First-principles data

the reaction Rh(hfac)(CO)2* → Rh(CO)2* + hfac* on Rh(111) precovered with 7.6 O per nm², 1.57 nm² cell, hfac: hexafluoroacetylacetonate
functional: rev-vdW-DF2
remark: the layer has a lower arrangement that the search missed; the barrier may be too high, as the path starts above the reactants' lowest state; the layer rearranges into a higher form than its reference, and a lower one may exist; the search may have missed a lower arrangement of the layer
dTS(Rh-O), breaking bond: 2.32 Å
ν‡ (magnitude of the imaginary frequency, fixed slab): 29 cm⁻¹
net adsorbate charge at the transition state from Bader analysis: -0.62 e
ZPE difference between transition state and initial state: -0.07 eV